Relaxed structures from a DFT study of Na on Cd's site at the Te core of the 30° Shockley partial in CdTe (F-43m)

They can include metastable forms and reference structures, such as a clean host or a free molecule. Learned potentials proposed many of the starting structures, and made any amorphous part.

The defect in the dipole's cell (Cd287NaTe288, charge +2, net moment 1 μB), relaxed in r2SCAN:
576
Lattice="24.8616 -22.7179 1.0841 23.4425 22.7179 -1.3517 0 0 18.5481" pbc="T T T"
Te 14.398 10.875 -0.665
Cd 33.162 11.803 -0.657
Cd 17.092 11.782 -0.561
Te 27.877 7.073 -0.454
Cd 22.482 8 -0.455
Cd 30.534 8.03 -0.525
Te 22.478 10.846 -0.488
Te 30.5 10.857 -0.544
Cd 25.151 11.79 -0.483
Te 17.128 14.644 -0.549
Te 25.168 14.633 -0.453
Cd 19.82 15.568 -0.467
Cd 27.84 15.585 -0.49
Cd 27.954 4.243 -0.361
Te 19.892 18.419 -0.379
Te 27.888 18.427 -0.397
Cd 22.583 19.381 -0.352
Cd 25.496 0.466 -0.159
Te 30.855 -0.511 -0.145
Cd 33.469 0.51 -0.143
Cd 18.077 0.64 -0.117
Cd 31.094 -3.349 0.095
Te 36.622 -4.192 0.198
Te 17.759 -8.031 0.333
Cd 36.599 -7.075 0.315
Cd 14.843 -3.348 0.268
Cd 12.395 -7.253 0.617
Cd 39.335 -3.377 0.608
Te 9.701 -8.094 0.755
Te 12.304 -4.44 0.774
Cd 7.123 -3.368 0.889
Te 39.603 -0.501 0.92
Te 47.635 -0.494 0.883
Cd 44.977 0.469 0.932
Te 7.267 -0.516 1.128
Cd 4.61 0.493 1.125
Te 4.863 3.322 1.339
Cd 39.958 4.367 1.326
Cd 7.542 4.3 1.394
Te 7.658 7.133 1.442
Te 39.935 7.17 1.408
Cd 10.381 8.005 1.527
Cd 37.232 0.752 1.565
Te 13.147 3.253 1.621
Te 37.257 3.507 1.64
Cd 34.536 8.103 1.635
Cd 13.063 11.827 1.64
Te 15.762 7.055 1.705
Te 34.532 10.916 1.654
Te 31.896 7.103 1.791
Cd 18.445 7.988 1.802
Te 18.443 10.844 1.766
Te 26.497 10.854 1.835
Cd 21.125 11.78 1.826
Cd 29.164 11.805 1.783
Te 29.168 14.64 1.822
Cd 15.846 4.202 1.859
Cd 31.932 4.281 1.871
Te 23.854 7.073 1.872
Cd 26.522 8.018 1.863
Te 21.158 14.63 1.851
Cd 23.838 15.58 1.869
Cd 26.586 19.398 1.939
Te 21.301 3.287 1.958
Te 29.304 3.286 1.966
Cd 23.964 4.239 1.979
Te 23.908 18.426 1.959
Cd 13.52 0.452 2.118
Te 26.847 -0.494 2.172
Te 34.859 -0.499 2.186
Cd 21.527 0.462 2.172
Cd 29.503 0.46 2.162
Te 18.865 -0.556 2.256
Cd 24.41 -18.445 2.449
Te 24.371 -4.26 2.362
Te 32.49 -4.262 2.428
Cd 19.006 -3.405 2.408
Cd 27.046 -3.326 2.358
Te 21.729 -19.418 2.519
Te 24.481 -15.611 2.528
Cd 27.165 -14.659 2.5
Te 27.181 -11.818 2.515
Cd 29.866 -10.88 2.532
Te 21.782 -8.036 2.529
Te 29.85 -8.033 2.481
Cd 24.457 -7.096 2.467
Cd 32.538 -7.122 2.539
Te 16.318 -4.255 2.534
Cd 35.181 -3.365 2.479
Cd 19.177 -14.616 2.623
Te 35.246 -11.851 2.61
Cd 21.827 -10.867 2.56
Cd 16.408 -7.085 2.647
Te 19.144 -11.794 2.662
Te 37.943 -8.023 2.652
Cd 13.78 -10.912 2.855
Te 13.769 -8.095 2.921
Cd 40.646 -7.143 2.85
Te 40.704 -4.277 2.928
Cd 43.418 -3.361 3.024
Cd 8.395 -7.131 3.09
Cd 11.055 -3.305 3.093
Te 8.407 -4.3 3.207
Te 43.613 -0.513 3.234
Cd 40.996 0.511 3.244
Te 11.12 -0.493 3.31
Cd 8.544 0.599 3.429
Te 3.334 -0.479 3.462
Cd 0.667 0.476 3.484
Te 41.193 3.315 3.629
Te 8.953 3.385 3.684
Cd 38.597 8.089 3.744
Cd 11.716 4.256 3.858
Te 11.705 7.095 3.884
Te 35.908 7.199 3.942
Cd 35.862 4.403 3.974
Cd 14.414 7.991 4.016
Te 14.408 10.857 3.963
Cd 33.177 11.836 3.982
Te 19.82 7.088 4.143
Cd 30.538 8.043 4.112
Te 30.516 10.872 4.094
Cd 17.098 11.777 4.081
Te 17.126 14.636 4.087
Cd 27.845 15.598 4.149
Te 17.249 3.321 4.199
Te 33.287 3.317 4.195
Cd 19.933 4.257 4.25
Te 27.881 7.078 4.183
Cd 22.501 8.014 4.187
Te 22.477 10.855 4.15
Cd 25.153 11.799 4.155
Te 25.172 14.641 4.185
Cd 19.818 15.561 4.171
Te 27.901 18.439 4.247
Te 25.31 3.289 4.31
Cd 27.963 4.248 4.282
Te 19.886 18.412 4.257
Cd 22.577 19.373 4.282
Te 14.931 -0.502 4.444
Te 22.846 -0.494 4.504
Te 30.862 -0.509 4.494
Cd 17.537 0.538 4.54
Cd 25.508 0.462 4.487
Cd 33.476 0.512 4.495
Te 20.349 -4.277 4.748
Te 28.415 -4.262 4.685
Cd 23.017 -3.325 4.676
Cd 31.096 -3.346 4.731
Te 25.722 -19.407 4.765
Cd 20.433 -18.433 4.842
Cd 28.406 -18.439 4.754
Te 28.5 -15.601 4.818
Cd 23.156 -14.653 4.849
Cd 25.836 -10.875 4.83
Te 25.806 -8.036 4.789
Cd 28.485 -7.105 4.791
Te 36.62 -4.192 4.835
Te 20.474 -15.605 4.931
Cd 31.192 -14.656 4.856
Te 23.157 -11.819 4.875
Te 31.214 -11.81 4.857
Cd 33.914 -10.905 4.93
Te 33.915 -8.038 4.866
Cd 20.433 -7.109 4.853
Cd 15.029 -3.304 4.891
Cd 17.801 -10.851 4.986
Te 17.754 -8.024 4.966
Cd 36.594 -7.075 4.954
Te 15.135 -11.814 5.161
Cd 12.414 -7.145 5.236
Cd 39.334 -3.378 5.247
Te 12.417 -4.325 5.329
Te 9.736 -8.058 5.393
Cd 7.124 -3.299 5.536
Te 47.607 -0.5 5.512
Te 39.61 -0.502 5.561
Cd 44.955 0.471 5.564
Cd 12.521 0.394 5.688
Te 7.348 -0.464 5.768
Cd 4.678 0.5 5.796
Te 4.902 3.332 5.974
Cd 7.608 4.275 6.019
Cd 39.962 4.362 5.967
Te 39.94 7.164 6.048
Te 7.668 7.117 6.095
Cd 37.24 0.75 6.207
Te 13.025 3.204 6.163
Cd 10.385 7.992 6.233
Te 37.259 3.506 6.28
Cd 34.539 8.107 6.269
Te 34.535 10.921 6.289
Cd 13.067 11.816 6.269
Cd 15.732 4.143 6.438
Te 15.731 7.013 6.359
Te 31.899 7.105 6.426
Te 18.432 10.822 6.408
Cd 29.169 11.814 6.417
Cd 31.94 4.284 6.508
Te 23.857 7.075 6.512
Cd 18.417 7.962 6.456
Cd 26.526 8.021 6.5
Te 26.501 10.858 6.47
Cd 21.114 11.765 6.469
Te 21.15 14.617 6.489
Te 29.18 14.65 6.456
Cd 23.829 15.572 6.507
Te 21.273 3.297 6.589
Te 29.314 3.285 6.604
Cd 23.943 4.24 6.615
Te 23.894 18.417 6.596
Cd 26.569 19.388 6.57
Te 18.837 -0.503 6.835
Te 26.855 -0.498 6.816
Te 34.864 -0.496 6.825
Cd 21.494 0.476 6.807
Cd 29.508 0.459 6.802
Te 24.374 -4.266 6.999
Cd 27.048 -3.33 6.996
Cd 24.394 -18.441 7.081
Cd 27.156 -14.65 7.132
Te 29.847 -8.026 7.117
Cd 24.459 -7.101 7.108
Te 32.489 -4.257 7.064
Cd 35.18 -3.361 7.115
Cd 18.99 -3.337 7.061
Te 21.716 -19.417 7.154
Te 24.474 -15.607 7.163
Te 27.175 -11.811 7.151
Cd 21.829 -10.869 7.2
Cd 29.858 -10.872 7.165
Te 21.784 -8.039 7.168
Cd 32.535 -7.117 7.168
Te 16.333 -4.264 7.23
Cd 19.18 -14.617 7.26
Te 35.248 -11.86 7.262
Te 19.146 -11.796 7.296
Te 37.944 -8.032 7.284
Cd 16.416 -7.087 7.295
Cd 13.775 -10.884 7.483
Te 13.761 -8.067 7.54
Cd 40.645 -7.146 7.487
Te 40.706 -4.279 7.564
Cd 8.405 -7.104 7.72
Cd 43.42 -3.362 7.662
Cd 11.131 -3.342 7.667
Te 8.45 -4.273 7.824
Te 43.621 -0.514 7.881
Cd 41.004 0.51 7.887
Te 11.407 -0.562 8.044
Te 3.286 -0.487 8.062
Cd 0.63 0.483 8.105
Cd 8.716 0.498 8.107
Te 8.977 3.313 8.331
Te 41.197 3.315 8.271
Cd 38.594 8.093 8.375
Cd 11.752 4.087 8.541
Te 11.722 6.979 8.54
Cd 35.861 4.404 8.612
Te 35.906 7.201 8.579
Te 14.402 10.849 8.595
Cd 33.17 11.827 8.616
Cd 14.393 7.984 8.672
Cd 30.538 8.039 8.748
Te 30.51 10.867 8.729
Cd 17.092 11.773 8.722
Te 17.126 14.634 8.723
Te 17.159 3.274 8.773
Te 33.287 3.317 8.835
Te 19.799 7.054 8.783
Te 27.881 7.077 8.819
Cd 22.48 7.992 8.825
Te 22.471 10.838 8.788
Cd 25.146 11.788 8.79
Te 25.168 14.631 8.819
Cd 19.817 15.562 8.808
Cd 27.84 15.59 8.779
Te 25.312 3.288 8.933
Cd 19.851 4.21 8.878
Cd 27.965 4.247 8.913
Te 19.89 18.414 8.895
Te 27.896 18.43 8.872
Cd 22.581 19.379 8.922
Te 14.684 -0.585 9.026
Te 22.841 -0.493 9.123
Te 30.863 -0.511 9.135
Cd 17.381 0.464 9.072
Cd 25.501 0.462 9.122
Cd 33.476 0.512 9.134
Te 28.414 -4.265 9.327
Cd 23.022 -3.322 9.31
Te 25.711 -19.403 9.39
Cd 28.393 -18.43 9.357
Te 28.488 -15.594 9.448
Te 25.807 -8.038 9.432
Cd 28.486 -7.107 9.434
Te 20.357 -4.269 9.374
Cd 31.096 -3.35 9.372
Cd 20.436 -18.43 9.485
Cd 23.159 -14.654 9.492
Cd 31.175 -14.639 9.478
Te 23.157 -11.819 9.518
Te 31.21 -11.796 9.487
Cd 25.838 -10.877 9.476
Te 33.912 -8.018 9.499
Cd 20.434 -7.099 9.486
Te 36.621 -4.189 9.469
Te 20.476 -15.601 9.573
Cd 17.805 -10.863 9.624
Cd 33.906 -10.878 9.558
Te 17.762 -8.038 9.606
Cd 36.597 -7.07 9.583
Cd 14.981 -3.327 9.587
Te 15.132 -11.811 9.784
Cd 12.404 -7.173 9.875
Cd 39.335 -3.377 9.882
Te 9.722 -8.07 10.024
Te 12.373 -4.364 9.987
Cd 7.124 -3.321 10.152
Te 39.605 -0.501 10.196
Te 47.632 -0.495 10.168
Cd 44.976 0.47 10.21
Te 7.259 -0.481 10.33
Cd 4.61 0.508 10.37
Te 4.857 3.334 10.587
Cd 7.546 4.29 10.592
Cd 39.961 4.368 10.604
Te 7.659 7.128 10.702
Te 39.936 7.171 10.684
Cd 37.236 0.753 10.843
Cd 10.374 8.017 10.816
Te 13.135 3.225 10.912
Te 37.259 3.508 10.918
Cd 34.535 8.103 10.907
Te 34.53 10.916 10.925
Cd 13.063 11.833 10.894
Te 15.757 7.073 11.002
Te 18.445 10.847 11.045
Cd 15.82 4.214 11.106
Cd 31.932 4.282 11.147
Te 23.853 7.072 11.147
Te 31.895 7.103 11.064
Cd 18.443 7.99 11.104
Cd 26.521 8.017 11.135
Te 26.497 10.854 11.106
Cd 21.126 11.782 11.104
Cd 29.164 11.806 11.053
Te 21.161 14.632 11.125
Te 29.168 14.64 11.092
Cd 23.841 15.583 11.141
Te 21.277 3.296 11.189
Te 29.304 3.285 11.243
Cd 23.943 4.235 11.233
Te 23.914 18.429 11.231
Cd 26.591 19.403 11.2
Te 18.763 -0.504 11.397
Cd 13.661 0.423 11.408
Cd 21.427 0.472 11.388
Cd 29.505 0.46 11.439
Te 26.851 -0.497 11.45
Te 34.863 -0.499 11.464
Te 24.368 -4.261 11.641
Cd 27.042 -3.329 11.634
Cd 24.41 -18.446 11.723
Cd 24.456 -7.096 11.746
Te 32.492 -4.261 11.705
Cd 18.999 -3.319 11.678
Te 21.728 -19.417 11.793
Te 24.481 -15.611 11.804
Cd 27.165 -14.66 11.779
Te 27.182 -11.818 11.793
Cd 21.825 -10.864 11.838
Cd 29.866 -10.879 11.81
Te 21.78 -8.032 11.805
Te 29.851 -8.032 11.758
Cd 32.54 -7.122 11.816
Cd 35.183 -3.365 11.754
Cd 19.177 -14.613 11.9
Te 19.143 -11.791 11.942
Te 35.244 -11.84 11.878
Te 37.944 -8.018 11.916
Cd 16.419 -7.12 11.935
Te 16.357 -4.296 11.862
Cd 13.776 -10.912 12.116
Cd 40.647 -7.141 12.122
Te 13.766 -8.096 12.166
Te 40.705 -4.275 12.2
Cd 43.42 -3.36 12.297
Cd 11.075 -3.335 12.315
Cd 8.394 -7.129 12.352
Te 11.13 -0.519 12.419
Te 8.413 -4.298 12.459
Te 43.615 -0.512 12.513
Cd 40.998 0.512 12.521
Cd 8.558 0.592 12.617
Te 3.36 -0.476 12.728
Cd 0.688 0.474 12.76
Te 41.196 3.316 12.906
Te 8.88 3.379 12.915
Cd 38.595 8.094 13.017
Cd 11.626 4.256 13.097
Te 11.718 7.099 13.144
Cd 35.86 4.404 13.249
Te 35.907 7.2 13.215
Te 14.402 10.897 13.224
Cd 14.431 8.036 13.335
Cd 33.174 11.831 13.254
Te 17.244 3.36 13.399
Te 19.826 7.092 13.428
Cd 30.534 8.039 13.385
Te 22.485 10.861 13.424
Te 30.513 10.868 13.366
Cd 17.098 11.79 13.36
Cd 25.159 11.803 13.426
Te 17.131 14.651 13.36
Cd 19.823 15.569 13.443
Cd 27.848 15.601 13.417
Te 33.286 3.315 13.471
Cd 19.89 4.246 13.482
Te 27.878 7.075 13.455
Cd 22.496 8.018 13.463
Te 25.176 14.645 13.457
Te 19.892 18.42 13.53
Te 27.901 18.444 13.516
Te 25.289 3.291 13.572
Cd 27.946 4.244 13.552
Cd 22.584 19.377 13.554
Te 22.81 -0.485 13.717
Cd 25.476 0.464 13.742
Cd 17.508 0.608 13.697
Te 14.904 -0.47 13.846
Te 30.861 -0.51 13.772
Cd 33.476 0.511 13.772
Cd 23.004 -3.311 13.947
Te 25.73 -19.407 14.035
Cd 28.416 -18.444 14.015
Te 20.336 -4.258 14.012
Te 28.415 -4.263 13.961
Cd 31.096 -3.347 14.007
Cd 20.437 -18.433 14.119
Te 28.504 -15.606 14.093
Cd 23.157 -14.654 14.126
Cd 31.198 -14.663 14.119
Te 31.221 -11.815 14.129
Cd 25.838 -10.876 14.109
Te 25.807 -8.037 14.066
Te 33.918 -8.038 14.141
Cd 20.427 -7.091 14.119
Cd 28.487 -7.106 14.069
Te 36.622 -4.194 14.108
Te 20.475 -15.604 14.208
Te 23.158 -11.819 14.15
Cd 33.922 -10.906 14.208
Cd 36.598 -7.077 14.225
Cd 15.038 -3.264 14.159
Cd 17.801 -10.853 14.27
Te 17.754 -8.026 14.266
Te 15.131 -11.809 14.428
Cd 12.42 -7.176 14.488
Cd 39.335 -3.377 14.52
Te 12.436 -4.357 14.558
Te 9.733 -8.063 14.658
Cd 7.132 -3.334 14.794
Te 39.607 -0.501 14.835
Te 47.622 -0.497 14.788
Cd 12.315 0.38 14.832
Cd 44.967 0.472 14.838
Te 7.424 -0.481 15.018
Cd 4.726 0.478 15.055
Te 4.894 3.316 15.248
Cd 39.961 4.365 15.241
Cd 7.583 4.287 15.265
Te 39.938 7.168 15.322
Te 12.772 3.099 15.373
Te 7.674 7.121 15.363
Cd 37.238 0.752 15.482
Cd 10.403 7.98 15.493
Cd 34.536 8.105 15.542
Cd 13.071 11.824 15.545
Te 37.259 3.507 15.555
Te 15.741 7.05 15.615
Te 34.534 10.919 15.562
Te 31.896 7.103 15.699
Cd 18.376 7.998 15.711
Te 18.451 10.858 15.68
Te 26.499 10.855 15.743
Cd 21.13 11.787 15.741
Cd 29.166 11.807 15.689
Te 29.17 14.643 15.729
Te 21.253 3.303 15.849
Na 15.589 4.019 15.786
Cd 31.931 4.281 15.78
Te 23.857 7.073 15.784
Cd 26.524 8.018 15.773
Te 21.16 14.636 15.763
Cd 23.84 15.582 15.78
Cd 26.578 19.396 15.844
Te 29.303 3.284 15.874
Cd 23.921 4.235 15.882
Te 23.903 18.426 15.87
Te 18.835 -0.52 16.023
Cd 21.498 0.479 16.033
Te 26.836 -0.493 16.075
Te 34.864 -0.498 16.101
Cd 29.493 0.458 16.07
Te 24.369 -4.258 16.266
Te 32.491 -4.26 16.34
Cd 18.993 -3.352 16.344
Cd 27.044 -3.324 16.266
Te 21.727 -19.417 16.428
Cd 24.408 -18.445 16.355
Te 24.479 -15.61 16.437
Cd 27.163 -14.657 16.408
Te 27.181 -11.817 16.426
Cd 29.866 -10.879 16.439
Te 21.783 -8.035 16.432
Te 29.851 -8.032 16.392
Cd 24.457 -7.095 16.38
Cd 32.539 -7.119 16.445
Cd 35.182 -3.365 16.39
Cd 19.18 -14.619 16.536
Te 35.255 -11.866 16.537
Cd 21.828 -10.866 16.471
Te 16.313 -4.233 16.524
Te 19.147 -11.797 16.576
Te 37.946 -8.023 16.56
Cd 16.406 -7.063 16.582
Cd 13.776 -10.889 16.754
Te 13.756 -8.069 16.812
Cd 40.648 -7.14 16.761
Te 40.708 -4.273 16.838
Cd 11.153 -3.539 16.929
Cd 43.423 -3.358 16.935
Cd 8.398 -7.134 16.989
Te 8.435 -4.296 17.095
Te 43.622 -0.51 17.151
Cd 41.004 0.511 17.159
Te 11.506 -0.721 17.309
Te 3.321 -0.481 17.333
Cd 0.656 0.482 17.377
Cd 8.407 0.642 17.418
Te 41.198 3.315 17.543
Te 8.921 3.362 17.63
Cd 38.592 8.096 17.65
Cd 11.727 4.082 17.768
Te 11.737 6.973 17.809
Cd 35.857 4.405 17.885
Te 35.904 7.202 17.852
Cd 14.423 8.011 17.881
Te 19.805 7.073 18.035
Te 14.178 -0.606 18.143
Te 33.283 3.316 18.106
Te 17.262 3.231 18.175
Te 25.299 3.291 18.206
Cd 19.904 4.239 18.183
Te 22.831 -0.481 18.382
Cd 28.409 -18.442 18.645
Te 20.37 -4.279 18.642
Te 28.411 -4.263 18.596
Cd 23.032 -3.307 18.581
Te 25.723 -19.405 18.67
Te 28.495 -15.604 18.724
Cd 25.839 -10.877 18.745
Te 25.807 -8.036 18.701
Cd 28.487 -7.107 18.704
Cd 20.439 -18.434 18.757
Te 20.478 -15.604 18.846
Cd 23.16 -14.654 18.763
Cd 31.18 -14.648 18.751
Te 23.159 -11.819 18.787
Te 31.216 -11.803 18.763
Cd 33.914 -10.886 18.832
Te 33.915 -8.025 18.776
Cd 20.437 -7.114 18.755
Cd 17.8 -10.859 18.899
Te 15.127 -11.807 19.062
